DFT-HSE06 gives tetragonal F5NiRb2 (P4/mmm, tetragonal) (remark: doubtful: the moment doesn't fit the electron count, so bands are partly filled on this k-mesh) a calculated maximum gap around the Fermi energy of 0.503 eV, a calculated occupied-unoccupied gap of 0.000 eV and a maximum site-projected spin moment of 0.249 μB. r2SCAN+D3(BJ) predicts that a B substitutional on C (BC) (site 3 of 4) in tetragonal C6Ti5Zr (P4/mmm, tetragonal) (site fraction 1/24) has a density of states N(E) averaged over approximately EF ± 0.4 eV of 0.149 states/eV per atom. DFT (LDA) gives a Ti substitutional on Mg (TiMg) in post-perovskite magnesium metasilicate (site fraction 1/10) a total magnetization of the cell of 2 μB and a maximum site-projected spin moment of 1.550 μB. DFT (LDA) predicts that the monoclinic InPd2Sb (001) surface (P21/c, monoclinic) (film 9.2 angstroms in thickness) (remark: doubtful: it includes the strain energy of another functional's geometry) has a surface energy of 1.50 J m-2. DFT-PBEsol gives Mn substituting for Ti (site 1 of 2) in TaTi3C4 (Cmmm) (1 in 12) a unit-cell parameter a of 6.099 Å, a unit-cell parameter b of 8.637 Å, a cell parameter along the c axis of 3.060 Å, an avg. dopant–NN distance (6 neighbors) of 2.114 Å and an atomic volume change ΔΩ/Ω0 of -1.017 %. r2SCAN+D3(BJ) predicts that ZrSn2S5Se (Cm) has a mean atomic volume of 23.7 Å^3/atom. DFT-r2SCAN gives a neutral missing N atom (VN) in rock-salt scandium nitride (32-atom simulation cell) an average outward breathing displacement of the defect's nearest neighbours of 0.073 Å and a maximum change in position of a host atom of 0.073 Å. r2SCAN+rVV10 gives tetragonal Nb4Sn3 (I4/mmm, tetragonal) a density of states N(E) averaged over approximately EF ± 0.4 eV of 0.542 states/eV per atom. r2SCAN+D3(BJ)-ATM gives the orthorhombic Cl4CsCu2Tl (100) surface (I222, orthorhombic) (film 7.4 angstroms in thickness) a calculated E_gap of 3.22 eV. DFT-HSE06 predicts that neutral Ta on the Mo site (TaMo) (next to 4 Mo and 4 Ta) in orthorhombic Mo3Ta5 (Pmm2, orthorhombic) (32-atom simulation cell, Mo-rich chemical potentials) (remark: doubtful: it includes the strain energy of another functional's geometry) has a ΔEf of 0.36 eV. DFT-HSE06 predicts that neutral Ni on the Ti site (NiTi) (next to 5 Ge) in monoclinic Ge4NbNi3Ti4 (Pm, monoclinic) (24-atom simulation cell) has a density of states N(E) averaged over approximately EF ± 0.4 eV of 0.492 states/eV per atom. r2SCAN+D3(BJ)-ATM gives the tetragonal AlCuPd2 (100) surface (I4/mmm, tetragonal) (film 8.0 angstroms in thickness) (remark: doubtful) a density of states N(E) averaged over approximately EF ± 0.2 eV of 0.367 states/eV per atom. HISS gives HfZr5NbN7 (R3m) a density of states N(E) averaged over approximately EF ± 0.4 eV of 0.273 states/eV per atom. DFT (LDA) predicts that Zr8Cu2FeNi (P422) has a mean atomic volume of 17.4 Å^3/atom. r2SCAN+D4+SOC gives neutral As on the P site (AsP) in hexagonal As4Ba3P2Sr3 (P-62m, hexagonal) (36-atom supercell, referenced to the pure elements) (remark: doubtful: it includes the strain energy of another functional's geometry) a ΔEf of -0.13 eV. GAM gives a neutral H interstitial defect (H_i) in orthorhombic La3O7Sb (Cmcm, orthorhombic) (44-atom simulation cell) a total magnetization of the cell of 1 μB and a maximum site-projected spin moment of 0.250 μB.